Computed values

| formula | space group | method | conduction-band density-of-states effective mass [m_0] | effective density of states for electrons at room temperature [cm^-3] | energy separation to the next conduction band of the same spin [eV] | effective mass (holes) [m_0] | effective hole mass for density of states calculations [m_0] | Nv at room temperature [cm^-3] |
|---|---|---|---|---|---|---|---|---|
| Cs2MnGaS4 | Fddd | r²SCAN+rVV10 | 2.1 | 7.5e+19 | 0.29 | 4.3 | 5.4 | 3.2e+20 |